{"compound": "ZrO2:Sn (Pca2₁, Sn on 3.12% of cation sites)", "system": "cell relaxed to zero stress, single Zr31SnO64 SQS, all units switched together via the tetragonal structure", "method": "r²SCAN+rVV10", "remark": "this method missed its lab check; real films switch at far lower fields", "intrinsic coercive field for forward switching, from the steepest slope of the energy path [MV/cm]": 11.0, "E_c (intrinsic, max. path slope, backward) [MV/cm]": 10.3}
{"compound": "ZrO2:Ce (Pca2₁, Ce on 3.12% of cation sites)", "system": "cell relaxed to zero stress, single Zr31CeO64 SQS, all units switched together via the tetragonal structure", "method": "r²SCAN+rVV10", "remark": "this method missed its lab check; real films switch at far lower fields", "intrinsic coercive field for forward switching, from the steepest slope of the energy path [MV/cm]": 9.8, "E_c (intrinsic, max. path slope, backward) [MV/cm]": 9.8}
{"compound": "polar Pca2₁ phase of ZrO2 with 6.25 cat.% Ga and 6.25 cat.% Nb", "system": "mechanically free, single SQS configuration Zr28Ga2Nb2O64, uniform polarization flip, spacer layers turn polar and polar layers turn into spacers", "method": "r²SCAN+rVV10", "remark": "this method missed its lab check; another path to the same state is lower; real films switch at far lower fields", "intrinsic coercive field for forward switching, from the steepest slope of the energy path [MV/cm]": 12.3, "E_c (intrinsic, max. path slope, backward) [MV/cm]": 9.8}
{"compound": "polar Pca2₁ phase of HfO2 with 6.25 cat.% Gd and compensating vacancies on 1.56% of O sites", "system": "cell relaxed to zero stress, single Hf30Gd2O63 SQS, all units switched together via the tetragonal structure", "method": "DFT (r2SCAN)", "remark": "the same calculation in r2SCAN+rVV10 missed its lab check; the tetragonal structure is distorted; real films switch at far lower fields", "intrinsic coercive field for forward switching, from the steepest slope of the energy path [MV/cm]": 15.4, "E_c (intrinsic, max. path slope, backward) [MV/cm]": 11.5}